Calculations on a surface O atom (bonded to H and Si, and to Ga of the adsorbate; 0.1 Å above the adsorbate-free surface's top heavy atom) beside intact adsorbed Ga(tBu)3 on SiO$_{2}$(101) (α-cristobalite, single SiOH: 4.9 nm⁻²) (coverage 0.61 per nm²) with r²SCAN ΔSCF on r²SCAN+rVV10 geometries (remark: its lab check passed, but had no case like this) yield an O 1s BE (vs. E$_{vac}$ of the adsorbate-free surface, one-point calibration to experiment) of 538.70 eV, an O 1s binding energy shift relative to the substrate peak of 0.73 eV, an initial-state part of BE(O 1s) − BE(substrate O 1s) of 0.73 eV and a final-state term of ΔE$_{B}$(O 1s) relative to the substrate peak of 0.00 eV.

With r²SCAN ΔSCF on r²SCAN+rVV10 geometries, we obtain for a surface O atom (bonded to Hf, and to N of the adsorbate; 0.4 Å above the adsorbate-free surface's top heavy atom; one of 2 alike) beside reacted NF3 (split into N (on O) and 3 × F (on Hf)) on bare, unpassivated (001) surface of the monoclinic polymorph of HfO$_{2}$ (coverage 0.95 per nm²) (remark: its lab check passed, but had no case like this; the surface is metastable, as it has a lower form; other products may be lower; less sure, as electrons probably drifted into a level that the hole pulls down) an O 1s BE (vs. E$_{vac}$ of the adsorbate-free surface, one-point calibration to experiment) of 538.59 eV, an O 1s binding energy shift relative to the substrate peak of 2.54 eV and a final-state term of ΔE$_{B}$(O 1s) relative to the substrate peak of 0.71 eV.